{"compound": "a-InGaZnO4 with a surface OH coverage of 6.9 per nm²", "system": "full inhibitor layer of butanethiol (bound by BuSH + OH* → C4H9S* + H2O), 1.16 nm² cell, 5.2 molecules per nm²", "method": "r2SCAN+rVV10", "remark": "one patch of a glass that a learned potential made; the slab has a lower form", "mean S–Ga bond distance between adsorbate and surface [Å]": 2.20, "mean S–In bond distance between adsorbate and surface [Å]": 2.65, "mean S–Zn bond distance between adsorbate and surface [Å]": 2.26, "mean net Bader charge of the largest adsorbed fragment per molecule [e]": -0.42, "change in the surface-normal dipole moment per cell compared with the uninhibited surface, positive if its positive end is on the vacuum side [e Å]": 0.04}